Calculations on a (100) slab of Mo-Pt compound MoPt3 in I4/mmm (5.8 Å slab) with mBEEF yield a work function of 5.34 eV.

With vdW-DF, we obtain for a neutral Fe-on-Co antisite defect in Ti-Fe-Co-Ga compound TiFeCoGa in F-43m (supercell of 32 atoms) a density of states within about 0.4 eV of the Fermi level of 0.574 states/eV per atom.

With DFT-PBEsol, we obtain for silver cadmium aluminum sulfide (AgCd2AlS4) in I-42m (remark: doubtful) a hole mass (harmonic mean over directions) of 0.670 m_e.

With HSE06+D3(BJ), we obtain for I substituting for S (site 3 of 7) in TaW3S7Te in P1 (1 in 14) a density of states within about 0.4 eV of the Fermi level of 0.138 states/eV per atom.

Calculations on SeSiY2 in P4/mmm with hybrid DFT (HSE06) yield a density of states within about 0.4 eV of the Fermi level of 0.175 states/eV per atom.

With rVV10, we obtain for a two-dimensional crystal of ordered WS1.5Te0.5 in P2/m (thickness of 2 layers) an electron affinity of 4.60 eV.

With hybrid DFT (HSE06), we obtain for a neutral H vacancy (2-fold site) in B5H3O11Sr2 in C2 (supercell of 42 atoms) a mean outward shift of the defect site's first shell of neighbours of 0.050 Å and a largest shift of a host atom of 2.053 Å.

With DFT-PBEsol, we obtain for the Sr-Mg-Ag-In compound SrMgAg2In2 in P-3m1 a lowest optical phonon at the zone centre (negative if imaginary) of 51.82 cm⁻¹.

With PET-OMat-S (machine-learned potential), we obtain for the Zr-Mn-Bi compound Zr6MnBi2 in P-62m a volume of 22.3 Å³ per atom.

Calculations on a neutral N interstitial in YbGa2Al2 in I4/mmm (25-atom cell, from the pure elements) with SevenNet-0 (machine-learned potential) yield a formation energy of -0.49 eV.

With DFT (LDA), we obtain for silver palladium fluoride (Ag2PdF4) in P2_1/c (remark: doubtful) a hole mass (harmonic mean over directions) of 1.751 m_e.

Calculations on magnesium cadmium mercury selenide (Mg4CdHgSe6) in P1 with MACE-MPA-0+D3(BJ) (machine-learned potential) yield a transverse speed of sound in a polycrystal of 1.843 km/s and an elastic Debye temperature of 205.6 K.